First-principles data

crystal; symmetry; case; theory; remark; result
m-Hf0.5Zr0.5O2 (110) slab in vacuum (P21/c, 8 cation layers); -; hafnium and zirconium occupying alternate planes, 4 H2O added to each face of the 38 Å² cell; r2SCAN+rVV10; "not checked against measurements; some molecules are loosely bound and turn easily; sensitive to the arrangement of H; the k-mesh can miss a band edge"; "IP (surface with the higher vacuum level) 6.82 eV; ionization potential (IP) at the face with the lower vacuum level 6.70 eV; EEA on the high-vacuum-level side of the film 2.32 eV; electron affinity of the surface with the lower vacuum level 2.20 eV; calculated VBM–CBM gap (counting any surface states) 4.50 eV"
α-Ga2O3; R-3c; C incorporated on the O sublattice, q = +4, C relaxed off-site to a vacancy–interstitial-like geometry, no electron–phonon scattering, defect density 1e20 cm⁻³; HSE06 (partly with r2SCAN force constants) + T-matrix and Boltzmann transport; "the same calculation in r2SCAN missed its lab check on dopants that give free carriers; the defect's scattering is probably a little low"; "in-plane (⊥ c) lattice thermal conductivity at 300 K 8.53 W m⁻¹ K⁻¹; κL ∥ c at 300 K 9.90 W m⁻¹ K⁻¹"
loss of O⁺ from gas-phase NCO⁺ leaving neutral CN; -; parent molecule: the neutral radical of the isocyanato ligand; ωB97M-V//ωB97X-D3(BJ); "not checked against measurements; unsure, as CCSD(T) disagrees"; dissociation energy (T = 0 K) 8.28 eV
hydroxylated m-HfO2(001), OH_br density = 7.6 nm⁻² (br = bridging); -; "reaction O-Hf(C5H5)(NMe2)2* + H2O → O-Hf(C5H5)(NMe2)(OH)* + HNMe2 (co-reactant's ligand exchange; following O-H* + HfCp(NMe2)3 → O-Hf(C5H5)(NMe2)2* + HNMe2; the grafted Hf is bonded to two O and one OH of the surface), 1.06 nm² supercell"; r2SCAN+rVV10; -; "ΔZPE‡ (transition state minus adsorbed state) -0.01 eV; ΔZPE of the transition state relative to the separated reactants 0.11 eV; change in zero-point energy on adsorption, before reaction 0.12 eV; difference in zero-point energy between the separated products and the separated reactants (products minus reactants) 0.04 eV"